{"compound": "Zr4InGe", "space_group": "P4/mcc", "system": "neutral antisite In on the Zr sublattice, 24-site supercell, all Δμ = 0 relative to the elemental phases", "method": "HSE06 hybrid DFT", "remark": "doubtful: it includes the strain energy of another functional's geometry", "defect formation energy [eV]": 0.88}